Computed values

formula, symmetry, case, functional, remark, result
Y3PdZn2, P4/mmm, -, r2SCAN, -, lowest q = 0 optical phonon frequency ν_opt (minus sign if imaginary) 71.71 cm⁻¹
AsAuBaSr, No. 216, -, r2SCAN, -, lowest q = 0 optical phonon frequency ν_opt (minus sign if imaginary) 60.22 cm⁻¹; average κ_L at 300 K 0.931 W/mK; orientation-averaged phonon thermal conductivity at 300 K for isotopically pure material 0.931 W/mK
CuAl, P4/mmm, -, rVV10+SOC, -, lowest q = 0 optical phonon frequency ν_opt (minus sign if imaginary) 230.5 cm⁻¹
AlCoNbNi, No. 216, -, HSE06, doubtful, lowest q = 0 optical phonon frequency ν_opt (minus sign if imaginary) 189.9 cm⁻¹
CoNiIn2, P4/mmm, -, r2SCAN, -, lowest q = 0 optical phonon frequency ν_opt (minus sign if imaginary) 110.8 cm⁻¹
MgNi2Al, P4/mmm, -, PBEsol, -, lowest q = 0 optical phonon frequency ν_opt (minus sign if imaginary) 172.2 cm⁻¹
MgTiTeO6, P312, -, PBEsol, -, lowest q = 0 optical phonon frequency ν_opt (minus sign if imaginary) 83.16 cm⁻¹
Ba2CoCu2O2S2, No. 139, at p = 3 GPa, PET-OMat-S (machine-learned potential), doubtful: it relaxed to a cell whose proportions differ from the given one's by over 8%, lowest q = 0 optical phonon frequency ν_opt (minus sign if imaginary) 52.69 cm⁻¹